CrMn3Na4S8 (space group C2/m) by r²SCAN → computed VBM–CBM gap 0.0 eV
F11PrZr2 (space group Ibam) by r²SCAN → elastic constant C44 43.4 GPa, elastic constant C55 52.1 GPa, elastic constant C66 63.9 GPa
SrPtGe (space group P-6m2) by r²SCAN → modulus of the germanium nuclear quadrupole coupling e²Qq/h 33.9 MHz, maximum germanium nuclear quadrupole resonance (NQR) frequency 5.65 MHz
C15H12N2O2S (space group P21) by r2SCAN+rVV10 → formation energy from the elements -0.1 eV per atom